Computed values

| formula | symmetry | case | method | remark | result |
|---|---|---|---|---|---|
| arsenic dioxide (AsO2) | Pnma, #62 | freestanding sheet, 1 ML | rev-vdW-DF2 | - | electron affinity 5.47 eV |
| MgNiSc | P4/mmm, #123 | - | SevenNet-0 (machine-learned potential) | doubtful: it relaxed to a cell whose proportions differ from the given one's by over 8% | bulk modulus B 70 GPa |
| Pd5Pt | P-6m2, #187 | (11-20) surface plane, 6.8 Å thin film | DFT-r2SCAN | - | DOS within ~0.2 eV of E_F 2.000 states/eV per atom |
| CdSe5Sn4 | I4, #79 | - | DFT-PBEsol | - | a-axis length 9.307 angstrom; c lattice constant 5.916 angstrom |